Calculated properties

With LC-ωPBE-D3(BJ)/SMD//B3LYP-D4, we obtain for Ge–Si bond cleavage in Ge(OH)3-SiH3 (a cluster model of SiGe) by HF together with H3O⁺ in aqueous solution (1 M pre-complexed etchant, +3 explicit H2O, associative route) (remark: this method missed its lab check) a Gibbs energy of the reactant complex relative to the separated reactants (25 °C) of 15.7 kJ/mol, a Gibbs energy of the first transition state relative to the separated reactants (Ge-F forms and 2 H transfers, 25 °C) of 37.1 kJ/mol, a Gibbs energy of the intermediate relative to the separated reactants (adduct, 25 °C) of 17.7 kJ/mol, a Gibbs energy of the second transition state relative to the separated reactants (Ge-Si breaks and 3 H transfers, 25 °C) of 207.2 kJ/mol and a Gibbs energy of the product complex relative to the separated reactants (25 °C) of 5.7 kJ/mol.
Calculations on Mo(CH2CHCH2)Cp(CO)2 adsorbed on Mo(110) precovered with 9.1 NH per nm² (1.75 nm² surface supercell) with rev-vdW-DF2 (remark: the layer has a lower arrangement that the search missed) yield a longest C-O bond length within the adsorbate of 1.36 Å.
With r²SCAN+rVV10, we obtain for a top Sc atom (originally bonded to 5 F) carrying 2 tfac (the surface has 2 F fewer; tfac = trifluoroacetylacetonate) on ScF3(100) at its fivefold site (1.62 nm² cell) (remark: a state may be metastable; includes a rearrangement of the surface) a Bader charge of the Sc atom of 2.26 e, a total Bader charge of the ligands of -1.40 e, an outward displacement of the Sc atom of 0.12 Å, a length of the Sc atom's shortest bond to the surface of 2.00 Å and a number of the Sc atom's remaining bonds to the surface of 4.
Calculations on the reaction AlH(CH3)Cl* → AlHCl* + CH3* on Al/Cu-terminated η2-CuAl(001) (axes b < c < a) with RPBE//rev-vdW-DF2 (remark: this method puts whole depositions too far uphill) yield a reaction energy (each species adsorbed separately) of 0.07 eV.
With HSE06 on r²SCAN geometries, we obtain for an In atom (bonded to 6 O; to 5 O without the defect; 3.58 Å from the defect) at interstitial H (charge -1; as a hydroxyl; nearest metals In at 2.4 Å, Zn at 2.5 Å, Zn at 2.5 Å, In at 2.6 Å and Zn at 3.4 Å) in a-InZnO (In:Zn = 1:2) (remark: such values missed their lab check, which had only other elements; a learned potential made the glass; it may ionize in a larger cell; metals trap two of the electrons, and in HSE06 such forms are almost never as stable as charge +1) a quadrupole coupling C_Q of ¹¹⁵In of -312 MHz.
Calculations on a free-standing (101) film of 6 cation layers cut from rutile (P42/mnm) GeO2 (in-plane lattice relaxed, with areas as cut, bare) with one-shot HSE06 on r²SCAN+rVV10 orbitals and geometries (remark: not checked against measurements; the k-mesh can miss a band edge) yield an electron affinity (from the bulk band edge, mean of both faces) of 5.20 eV.
Calculations on a He interstitial in rhodium silicide [Pnma, no. 62] (energetically preferred site, He with 4 Si and 5 Rh neighbors) with r2SCAN yield a Bader charge of He of -0.15 e and a Bader volume of He of 3.6 Å³.
With r²SCAN molecular dynamics, we obtain for one impact of a neutral 25 eV Ar atom on monoclinic HfO2(-111) after fluorination to a coverage of 18.3 F/nm² (incident at 30° from the normal, on a line that passes 1.72 Å from F 1.0 Å above the top and 1.09 Å from Hf 0.5 Å below the top, slab at 0 K, depths below the host's highest atom, negative above it) (remark: one trajectory, not a mean) a kinetic energy of the projectile (at 34.3 fs) of 13.59 eV, a kinetic energy of the projectile (at 40.3 fs) of 11.27 eV, a kinetic energy of the projectile (at 63.5 fs) of 4.57 eV, a kinetic energy of the projectile (at 95.8 fs) of 2.94 eV, a kinetic energy of the projectile (at 149.5 fs) of 2.78 eV and a kinetic energy of the projectile (at 185.5 fs) of 2.79 eV.
Calculations on the removal of one surface atom as InBr3(g) on Br-adsorbed InP(110) (θ = 10.9 Br/nm², initially adsorbate-free surface) (surface unit cell of 1.47 nm²) with RPBE//r²SCAN+rVV10 (remark: not checked against measurements; a rebuilt layer, which a real surface needn't reach; an upper bound) yield a removal energy (at the easiest site found, with any ligands taken from the surface) of 0.67 eV.
With rev-vdW-DF2//r²SCAN+rVV10, we obtain for the reaction HI(g) → I(surface) + 1/2 H2(g) on I/Rh(100) with 13.9 I atoms nm⁻² adsorbed on the originally clean surface (surface unit cell of 1.15 nm²) (remark: r2SCAN+rVV10 missed its lab check; a rebuilt layer, which a real surface needn't reach; r2SCAN+rVV10's magnetism here may be an artefact) a mean reaction energy (from zero up to this coverage) of -1.25 eV.
With one-shot HSE06 on r²SCAN+rVV10 orbitals and geometries, we obtain for a substrate-free film of 4 cation layers cut parallel to (110) from crystalline SnO2 of the α-PbO2 structure type (Pbcn) (indexed with a = 4.7 Å, b = 5.7 Å, c = 5.2 Å, coverage of 2 HF per 39 Å² on each surface) (remark: this method missed its lab check; sensitive to the arrangement of H; the k-mesh can miss a band edge) an ionisation energy (from the bulk band edge, mean of both faces) of 9.78 eV.
With HSE06 on r²SCAN geometries, we obtain for an In atom (bonded to 6 O at 2.11 to 2.39 Å) in a-InGaO (In:Ga = 2:1) (no defects, quench #5) (remark: such values missed their lab check, which had only other elements; a learned potential made the glass) a quadrupole coupling C_Q of ¹¹⁵In of -167 MHz.
Calculations on a W interstitial in cubic boron nitride (uncharged) with PBEsol (partly with r²SCAN force constants) + T-matrix and Boltzmann transport (remark: the same calculation in r2SCAN missed its lab check; rough, as it's largely extrapolated to long waves; from a small supercell, whose images affect the defect strongly) yield a lattice thermal conductivity at 300 K (1e21 defects/cm³) of 35.4 W/(m K).
Calculations on Ir substituting for one Rh atom at a depth of 2.3 Å in Al/Rh-terminated RhAl(110) with rev-vdW-DF2 (remark: this method missed its lab check on pure metals) yield a substitution energy (Ir taken from solid Ir, Rh returned to solid Rh) of 0.29 eV.
Calculations on polar o-Hf0.25Zr0.75O2 with 6.25% of the cations replaced by Y and 1.56% of the O sites left vacant as compensation (0 GPa, Zr23Hf7Y2O63 quasirandom supercell, single configuration) with HSE06 (remark: not checked against measurements) yield a Hill bulk modulus of 206 GPa and a Hill shear modulus of 102 GPa.
Calculations on S_N-doped cubic BN (F-43m) at 3.12% N-site occupancy (2.7×10^21 cm^-3) (neutral dopants in a periodic supercell, undoped r2SCAN lattice parameters) with r2SCAN (remark: not checked against measurements) yield a mean linear lattice strain if the cell were freed of 0.876 %, a linear lattice strain per dopant density of 3.30 Å³ and a calculated change in the band gap from the dopants' lattice strain alone of -0.034 eV.